{"formula": "amorphous HfO2 with 6.7 OH/nm²", "case": "(cyclopentadienyl)tris(dimethylamido)hafnium adsorbed on a full inhibitor layer of trimethoxy(phenyl)silane (bound by SiPh(OMe)3 + H* → SiC8H11O2* + CH4O; 2.5 per nm²), less one molecule per cell,, 1.19 nm² surface unit cell, gas-phase pressure of 10 Pa", "xc": "transition-state theory on rev-vdW-DF2//r2SCAN+rVV10", "remark": "not checked against measurements; one patch of a glass that a learned potential made; the reference layer relaxed to a lower form; with estimated vibrations", "log10(equilibrium coverage) of the molecularly adsorbed species at 250 °C, as a fraction of sites and with reactions neglected": -6.9}
{"formula": "amorphous SiO2 with 4.1 F per nm²", "case": "tetrakis(ethylmethylamido)hafnium adsorbed, 1.45 nm² cell, gas at 10 Pa", "xc": "transition-state theory on optB88-vdW//r2SCAN+rVV10", "remark": "not checked against measurements; one patch of a glass that a learned potential made; the slab has a lower form", "log10(equilibrium coverage) of the molecularly adsorbed species at 250 °C, as a fraction of sites and with reactions neglected": -4.5}
{"formula": "bare Ru(10-10)", "case": "MoCl5 adsorbed, 0.92 nm² cell, gas at 10 Pa", "xc": "transition-state theory on rev-vdW-DF2//r2SCAN+rVV10", "remark": "this method missed its lab check on desorption; its electronic state is in doubt; r2SCAN+rVV10's magnetism here may be an artefact", "log10(equilibrium coverage) of the molecularly adsorbed species at 250 °C, as a fraction of sites and with reactions neglected": 0.0}
{"formula": "clean tungsten (110) surface", "case": "tetrakis(dimethylamido)hafnium adsorbed on a full inhibitor layer of CF3C2H4SH (bound by CF3C2H4SH → C3H4SF3* + ½ H2; 6.1 per nm²), less one molecule per cell,, 1.48 nm² surface unit cell, gas-phase pressure of 10 Pa", "xc": "transition-state theory on optB88-vdW//r2SCAN+rVV10", "remark": "not checked against measurements; the reference layer relaxed to a lower form; with estimated vibrations", "log10(equilibrium coverage) of the molecularly adsorbed species at 250 °C, as a fraction of sites and with reactions neglected": -8.1}